BaBi2Zn2 in No. 139 (ε_[110] = +0.5%, uniaxial) was studied in r2SCAN meta-GGA, where its DOS within ~0.2 eV of E_F equals 0.237 states/eV per atom.

Within OFR2, Pt2Se5Te3Zr2 in No. 6 (ε_[100] = +0.8%, uniaxial) is found to have a DOS within ~0.4 eV of E_F of 0.252 states/eV per atom.